First-principles data

Within rev-vdW-DF2, a 5-layer stack of WS2 in AbA BcB CaC AbA BcB stacking (sites lettered from the bottom, anions in capitals) (remark: not checked against measurements) is found to have a spacing between the facing atomic planes of layers 1 and 2 (from the bottom) of 3.051 Å, a spacing between the facing atomic planes of layers 2 and 3 (from the bottom) of 3.050 Å, a spacing between the facing atomic planes of layers 3 and 4 (from the bottom) of 3.050 Å and a spacing between the facing atomic planes of layers 4 and 5 (from the bottom) of 3.051 Å.
a stack of WSe2, MoSe2 and WSe2 (bottom to top) in AbA BcB CbC stacking (sites lettered from the bottom, anions in capitals, strained to a common lattice) was studied in LDA (remark: not checked against measurements), where its spacing between the facing atomic planes of layers 1 and 2 (from the bottom) equals 3.059 Å and its spacing between the facing atomic planes of layers 2 and 3 (from the bottom) equals 3.057 Å.